Calculated properties

Ti(NMe2)4 adsorbed on bare hexagonal La2O3(0001), associative (non-dissociative) adsorption at 0.83 nm⁻² by r2SCAN+rVV10 → closest bonding distance of adsorbate N to surface La 2.73 Å, closest bonding distance of adsorbate Ti to surface O 2.00 Å, largest change in titanium-nitrogen bond length on adsorption 0.126 Å, largest change in carbon-nitrogen bond length on adsorption 0.020 Å